ThAl2 (space group P6/mmm) was studied in DFT (PBE), where its D_calc equals 6.76 g/cc, its decomposition energy ΔEd (compound minus competing phases) equals -41 meV/atom, its cohesion energy equals 4.83 eV per atom and its D(EF) equals 0.20 per eV per atom. As measured, it has a density of 6.84 g/cm³ (AlB2 type, powder, experimental density).
trigonal NaCu₄S₄ (space group P3̄m1) was studied in DFT (PBE), where its D_calc equals 4.33 g/cc, its decomposition energy ΔEd (compound minus competing phases) equals -4 meV/atom, its cohesion energy equals 3.43 eV per atom and its D(EF) equals 0.26 per eV per atom.
Ca2ErCuH2 (space group P4mm) was studied in r2SCAN meta-GGA, where its D_calc equals 4.36 g/cc and its D(EF) equals 0.385 per eV per atom.
Within r2SCAN meta-GGA, ZrGa3 (space group Pm-3m) is found to have a D_calc of 7.29 g/cc, a decomposition energy ΔEd (compound minus competing phases) of 40 meV/atom, a cohesion energy of 4.03 eV per atom and a D(EF) of 0.36 per eV per atom.
monoclinic ScTa₃N₆ (space group C2/m) was studied in r2SCAN meta-GGA, where its D_calc equals 8.93 g/cc, its decomposition energy ΔEd (compound minus competing phases) equals 191 meV/atom and its cohesion energy equals 6.93 eV per atom.
cubic B₄AsP₃ (space group P4̄3m) was studied in r2SCAN meta-GGA, where its D_calc equals 3.61 g/cc, its decomposition energy ΔEd (compound minus competing phases) equals 19 meV/atom and its cohesion energy equals 5.10 eV per atom.
Within r2SCAN meta-GGA, NaReN2 (space group P63/mmc) is found to have a D_calc of 9.32 g/cc, a decomposition energy ΔEd (compound minus competing phases) of 22 meV/atom and a cohesion energy of 5.02 eV per atom.
Within r²SCAN+rVV10, trigonal ThCu₂P₂ (space group P3̄m1) is found to have a D_calc of 7.82 g/cc and a cohesion energy of 5.23 eV per atom.